According to HSE06, rhombohedral MgHg6Te7 in R3m has a computed Eg^dir of 0.170 eV.

At the DD-RSH-CAM level, monoclinic ordered Ga0.4Al0.6As in Cm shows a computed Eg^dir of 2.237 eV.

At the GLLB-SC level, Sn3Ge3N8 in R-3m shows a computed Eg^dir of 2.012 eV.

According to SCAN+rVV10, cubic Ca2AlTaO6 in Fm-3m has a computed Eg^dir of 4.079 eV.